{"compound": "densified amorphous SiO2", "system": "reaction Si-O + HF → Si-F + H-O of one molecule with one Si-O bond, at one 1.63 Å bond picked as typical, with the attacked Si bonded to 4 O, and the leaving O to 2 Si at an angle of 148° to the bond", "method": "transition-state theory on r2SCAN+rVV10", "remark": "not checked against measurements; the glass is a bond-switching model; no tunnelling or back reaction", "log10 of the frequency factor in s⁻¹ at 25 °C, zero-point term included": 13.9, "base-10 logarithm of the unimolecular rate constant in s⁻¹ for reaction of the pre-reactive complex at 400 °C": 10.3, "decadic logarithm of the rate in s⁻¹, normalised per bond, with the dissolved molecules in equilibrium with 1 bar of gas at 400 °C": -2.4, "log10 of the frequency factor in s⁻¹ at 400 °C, zero-point term included": 13.2, "base-10 logarithm of the unimolecular rate constant in s⁻¹ for reaction of the pre-reactive complex at 900 °C": 11.3, "decadic logarithm of the rate in s⁻¹, normalised per bond, with the dissolved molecules in equilibrium with 1 bar of gas at 900 °C": 0.9}
{"compound": "a-InGaZnO4 at a low density of 4.75 g/cm³", "system": "Ga atom (bonded to 4 O; 3.03 Å from the defect) at interstitial H (charge -1; as H on metal; nearest metals Ga at 1.6 Å, In at 2.3 Å, Zn at 2.7 Å, Ga at 3.0 Å and Ga at 3.0 Å)", "method": "r²SCAN", "remark": "not checked against measurements; a learned potential made the glass; usually not the lowest form at this charge; includes a lasting rearrangement of the glass; without the cell's charged background, about 0.2 eV higher per unit of positive charge; with the core hole its sign may differ", "initial-state Ga 1s core-level binding energy shift relative to the Ga average in the defect-free film [eV]": 0.18, "initial-state Ga 1s core-level shift (CLS) from the same atom's binding energy in the pristine structure [eV]": -0.05}